Calculated properties

Ti4Si3Ge (Fmmm), Al substituting for Si (next to 4 Si and 8 Ti), 8.33% Al
functional: SCAN
density of states within about 0.4 eV of the Fermi level: 0.549 states/eV per atom

Ge3Si2C (#156), (11-20) slab, film thickness 3.7 Å
functional: PBE+D3(BJ)
remark: doubtful: it includes the strain energy of another functional's geometry
surface energy: 0.87 J/m2

CdI2-type NiTe2, Pt_Ni center, sublattice concentration 1/9
functional: PBE
remark: doubtful: it includes the strain energy of another functional's geometry
substitution energy: -0.37 eV

ordered Sn0.5Ge0.5C, two-dimensional crystal
functional: PBE+D3(BJ)
ionization energy: 4.66 eV